Crystal; Symmetry; expt.; Theory; Remark; Formation energy [eV per atom]
IKO3; Pmn2_1, #31; IKO3 (P1): formation enthalpy -121.69 kcal/mol (298 K); SevenNet-0 (machine-learned potential); -; -1.0
S12W2Y5; C2/m, #12; -; PET-OMat-S (machine-learned potential); -; -1.5
GaAlSe3; C2/m; -; rev-vdW-DF2; -; -0.6
BrCl4Cs2IIr; I4mm, #107; -; LDA; doubtful: it includes the strain energy of another functional's geometry; -1.6
La5Ag4Sn; P4/mmm; -; PET-OMat-S (machine-learned potential); -; -0.4
TaNb2; I4/mmm; -; HSE06; doubtful: it includes the strain energy of another functional's geometry; 0.0
ordered Li2S0.5Se0.5; P4/mmm, #123; -; PET-OMat-S+D3(BJ) (machine-learned potential); -; -1.4
AlHfNbO6; P4_2nm, #102; -; r2SCAN+rVV10; doubtful: it includes the strain energy of another functional's geometry; -3.4